When a vacant strontium site (Va_Sr) in hexagonal Sr3GaN3 in P6_3/m is calculated with r2SCAN with HSE06 band edges (remark: further charges may be stable), the transition level above valence band (+3/+2) is 0.15 eV, the transition level below conduction band (+3/+2) is 1.27 eV, the transition level above valence band (+2/-1) is 0.97 eV, the transition level below conduction band (+2/-1) is 0.45 eV, the transition level above valence band (-1/-2) is 1.03 eV and the transition level below conduction band (-1/-2) is 0.40 eV.